First-principles data

Q: What does ωB97M-V//ωB97X-D3(BJ) give for the reaction SeHF(g) + e⁻ → SeH⁻(g) + F(g) (remark: not checked against measurements)?
A: The thermochemical threshold at 0 K is 1.19 eV.

Q: What does r2SCAN-D4/SMD//B3LYP-D4 give for the aqueous cleavage of the B-F bond of [B(OH)F2-F]⁻ by OH⁻ (3 further explicit waters, etchant at 1 mol/L, dissociative path) (remark: this method missed its lab check; continuum solvation is poor at so high a charge)?
A: The Gibbs energy change ΔG for forming the prereaction complex from the separated reactants at 25 °C is 26.6 kJ/mol, the Gibbs energy of the first transition state relative to the separated reactants (B-F breaks, 25 °C) is 75.1 kJ/mol, the Gibbs free energy of the intermediate (bond cleaved, nothing in its place) relative to the separated reactants at 25 °C is 60.7 kJ/mol, the ΔG‡(TS2) with respect to the separated reactants for B–O bond formation at 25 °C is 76.6 kJ/mol and the ΔGPC relative to isolated reactants (T = 25 °C) is -7.7 kJ/mol.

Q: What does ωB97X-D3(BJ) give for gaseous GeH3(NEtMe) (name: (ethylmethylamino)germane)?
A: The largest angle subtended at Ge by H and N is 112 °.

Q: What does harmonic transition-state theory on optB88-vdW//rev-vdW-DF2 give for the reaction Mo(CH2CHCH2)Cp(CO)2* → Mo(CH2CHCH2)(CO)2* + (Cp)* on Mo(110) precovered with 1.7 CH2CHCH2 per nm² (cell cross-section 1.75 nm^2) (remark: the same calculation in rev-vdW-DF2 missed its lab check on clean surfaces' barriers; an adsorbed state may be short-lived; a lower path may have been missed; only an estimate, as no saddle converged; may be too fast, as any rise to the separated fragments isn't counted; DFT didn't follow the whole path)?
A: The log10 of the forward rate constant in s⁻¹ at 200 °C is -14.7, the log10 of the forward rate constant in s⁻¹ at 300 °C is -9.6 and the log10 of the forward rate constant in s⁻¹ at 400 °C is -6.0.

Q: What does r2SCAN ΔSCF on r2SCAN+rVV10 geometries give for a surface Zr atom (bonded to 7 O, and to O of the adsorbate; 1.5 Å below the adsorbate-free surface's top heavy atom) beside reacted H2O2 (split into HO2 (on Zr) and H (on O)) on bare monoclinic-phase ZrO₂ (-111) substrate (surface coverage 0.75 nm⁻²) (remark: its lab check passed, but had no case like this; its calibration, in a metal, may not carry over; other products may be lower; less sure for a transition metal in a compound)?
A: The Zr 3d5/2 binding energy (referenced to the vacuum level of the adsorbate-free surface, calibrated to one measured line) is 186.87 eV.

Task: estimate the DD-RSH-CAM result for Fe at the Si position in β-trisilicon tetranitride.
Answer: shortest Fe–N separation, defect charge +2 1.86 Å, iron displacement from the lattice site in the +2 charge state 0.08 Å, shortest Fe–N separation, defect charge +1 1.86 Å, iron displacement from the lattice site in the +1 charge state 0.10 Å, shortest Fe–N separation, defect charge 0 1.88 Å and iron displacement from the lattice site in the 0 charge state 0.09 Å

Q: What does ωB97M-V//ωB97X-D3(BJ) give for the reactant complex of the gas-phase reaction HfCp2Cl2 + C6H5OH → Hf(OC6H5)Cp2Cl + HCl (singlet; second reactant: a molecular model of a phenolic hydroxyl; surface modeled: an oxidised carbon mask, or a resist) (remark: not checked against measurements)?
A: The H(298 K) − ΣH(free reactants, 298 K) is -37.4 kJ/mol.

Task: estimate the r2SCAN molecular dynamics result for one impact of a neutral 50 eV Ar atom on amorphous SiO₂ with 1.4 free OH groups per nm² (incident at 75° from the normal, on a line that passes 1.57 Å from O 0.6 Å below the top and 1.87 Å from O 0.4 Å below the top, slab at 0 K, depths below the host's highest atom, negative above it) (remark: one trajectory, not a mean; a learned potential made the glass).
Answer: distance of the incident particle from the nearest target atom 0.8 fs into the simulation 3.37 Å, distance of the incident particle from the nearest target atom 5 fs into the simulation 3.16 Å, distance of the incident particle from the nearest target atom 9.2 fs into the simulation 3.07 Å, distance of the incident particle from the nearest target atom 13.4 fs into the simulation 2.59 Å, distance of the incident particle from the nearest target atom 17.6 fs into the simulation 2.13 Å and distance of the incident particle from the nearest target atom 21.9 fs into the simulation 1.86 Å

Task: estimate the RPBE//r2SCAN+rVV10 result for the reaction C4H12NSi* + H2 → C4H13NSi + H* at a full inhibitor layer of bis(dimethylamino)dimethylsilane (bound by SiMe2(NMe2)2 → SiC4H12N* + C2H6N*; 1.1 per nm²) on bare TiN(100) surface (simulation cell cross-section 1.78 nm²) (remark: r2SCAN+rVV10 missed its lab check on layers' densities and losses; its electronic state is in doubt; other bonds change too).
Answer: Ea from the adsorbed state 1.66 eV, ETS − E(separated reactants) 2.00 eV, ΔE, separated reactants → adsorbed products 0.78 eV and energy of desorption of the volatile product -0.86 eV

Task: estimate the r2SCAN+rVV10 result for the reaction Si2H6(g) → SiH3* + SiH3* (dissociative adsorption) at two neighbouring atoms of a step's edge (bare C and bare C) on otherwise H-covered 4H-SiC(0001) with bilayer steps (2.62 nm² cell).
Answer: length of the shorter of the two newly formed Si–C bonds in the product 1.92 Å and R_Si–C (product, longer of two bonds formed) 1.92 Å

Q: What does ωB97M-V//ωB97X-D3(BJ) give for the gas-phase protolysis Ru(EtCp)2 + CH3OH → Ru(CH3O)(EtCp) + EtCpH (EtCpH: 1-ethylcyclopentadiene) (remark: this method missed its lab check on activation energies; the saddle lies below the separated products)?
A: The enthalpic barrier at 298 K from infinitely separated reactants along the singlet reaction path is 196.5 kJ/mol.

Task: estimate the RPBE on rescaled rev-vdW-DF2 geometries result for one Cl-for-Al substitution 2.8 Å deep in RuAl(100) with Al termination (remark: the same calculation in rev-vdW-DF2 missed its lab check on pure metals).
Answer: substitution energy of Cl for Al (Cl referenced to gas-phase HCl minus ½ H₂, Al to solid Al) 5.13 eV and impurity segregation energy, E(this site) − E(same site type 5.8 Å deep) -0.30 eV

Q: What does RPBE on rescaled r2SCAN geometries give for H migration by the interstitial mechanism in W2C (P-31m) (remark: not checked against measurements; reaching this path from the most stable site may cost more)?
A: The migration barrier for 3D diffusion without ZPE correction is 0.91 eV and the 3D diffusion barrier with r2SCAN zero-point correction is 1.02 eV.

Q: What does r2SCAN+rVV10//rev-vdW-DF2 give for the reaction Co(acac)2(g) + H2(g) → Co(s) + 2 CH3CCH(g) + C2H4(g) + 2 CO(g) + 2 H2O(g) (acac: acetylacetonate) (remark: this method missed its lab check, putting depositions too far uphill)?
A: The reaction energy (electronic) is 7.00 eV, the reaction free energy at 200 °C with each gas at 1 bar is 2.62 eV, the reaction free energy at 300 °C with each gas at 1 bar is 1.77 eV and the reaction free energy at 400 °C with each gas at 1 bar is 0.93 eV.

Task: estimate the HSE06 + Boltzmann transport with a constant mean free path result for ditantalum boride (No. 140) (r²SCAN geometry) (remark: not checked against measurements; the lattice has imaginary phonons at 295 K in one or more functionals).
Answer: orbital magnetoresistance with the field perpendicular to the current (three-axis average, field × mean free path = 100 T nm) 1.1 %, orbital magnetoresistance with the field perpendicular to the current (three-axis average, field × mean free path = 1000 T nm) 31 %, three-axis-averaged longitudinal orbital magnetoresistance at Bλ = 100 T·nm 0.87 % and three-axis-averaged longitudinal orbital magnetoresistance at Bλ = 1000 T·nm 24 %

Q: What does LAK on r2SCAN geometries give for an In atom (bonded to 5 O; to 6 O without the defect; 2.53 Å from the defect) at an O vacancy holding one H (charge +1; as H on metal; the missing O was bonded to 4 In; nearest metals In at 2.1 Å, In at 2.1 Å, In at 2.4 Å, In at 2.5 Å and In at 3.6 Å) in a-InZnO (In:Zn = 1:1) (remark: such values missed their lab check, which had only other elements; a learned potential made the glass)?
A: The C_Q (e²qQ/h) of ¹¹⁵In is -236 MHz.